DFT results

| Crystal | Space group | Theory | Remark | Result |
|---|---|---|---|---|
| ScSn2NbO6 | P4/mmm | DFT (r2SCAN) | without LO-TO splitting | highest zone-center phonon 751 cm-1 |
| GaTiO3 | Pm-3m | revPBE | - | volume 11.8 Å³/atom |
| ZrMoN2 | P-3m1 | r2SCAN+rVV10 | - | density of states within about 0.2 eV of the Fermi level 0.305 states/eV per atom; mean Fermi velocity 3.673 10⁵ m/s |
| LuCo3B2 | P6/mmm | DFT (PBE) | - | density of states within about 0.2 eV of the Fermi level 0.582 states/eV per atom |
| HfNbNO3 | P21 | DFT (PBEsol) | - | elastic Debye temperature 545.6 K |
| Ba2PbNbO6 | P4/mmm | MACE-MPA-0 (machine-learned potential) | - | formation energy -2.48 eV/atom |
| RuCoNi2Si8 | P4mm | DFT (PBE) | - | calculated band gap 0.00 eV |
| FeCo2NiB4 | Pm | MS2 | doubtful | density of states within about 0.2 eV of the Fermi level 0.211 states/eV per atom |